{"formula": "Li₂RaGeSe₄", "sg": "I-42m", "xc": "LAK", "remark": "doubtful: it includes the strain energy of another functional's geometry", "formation energy [eV/atom]": -1.3}
{"formula": "TiNb₂B₂", "sg": "P4/mbm", "xc": "r2SCAN", "formation energy [eV/atom]": -0.7}
{"formula": "Sc2Ni2Si", "sg": "Immm", "xc": "PBEsol", "formation energy [eV/atom]": -0.8}
{"formula": "ScAsO4", "sg": "P21/c", "xc": "AM05", "remark": "doubtful: it includes the strain energy of another functional's geometry", "formation energy [eV/atom]": -2.1}